formula	space group	functional	heat of formation [eV atom⁻¹]
Sr2Zn2GeSn	P-6m2	PBEsol	-0.5
CuCNTe	R3m	LDA	0.4